## RhAsSe (P213)
PBEsol+DMFT results
largest lasting moment of a d shell in the paramagnet: 0.000 μB
largest instantaneous moment of a d shell: 1.178 μB

## NaAlPH (P63mc), at 7.5 GPa
DFT-r2SCAN results
static dielectric constant: 8